{"compound": "BeMgS2", "space_group": "Cm, No. 8", "method": "DFT (r2SCAN)", "remark": "signs depend on the cell's orientation", "linear electro-optic coefficient r42 [pm/V]": -0.79, "linear electro-optic coefficient r23 [pm/V]": -0.57, "linear electro-optic coefficient r11 [pm/V]": 0.41, "linear electro-optic coefficient r62 [pm/V]": -0.26, "linear electro-optic coefficient r53 [pm/V]": -0.16, "linear electro-optic coefficient r33 [pm/V]": -0.14}